Computed values

hafnium indium carbide MAX phase by r2SCAN+SOC (remark: The undoped crystal's own electrons and holes change the coefficient by 10 μV/K or more up to 10²¹ per cm³ at 300 K, up to 10²¹ at 600 K and up to 10²¹ at 900 K, and the second set's often at heavier doping and lower temperature too. Those values hang on the overlap, and on giving electrons and holes the same relaxation time. r2SCAN can close a real gap) → 300 K intrinsic carrier concentration 8.6e+21 per cm³, 600 K intrinsic carrier concentration 8.7e+21 per cm³, 900 K intrinsic carrier concentration 8.7e+21 per cm³
SnTi<sub>3</sub>O<sub>7</sub> [P2<sub>1</sub>/m, no. 11] by r2SCAN+SOC → 900 K intrinsic carrier concentration 3.6e+16 per cm³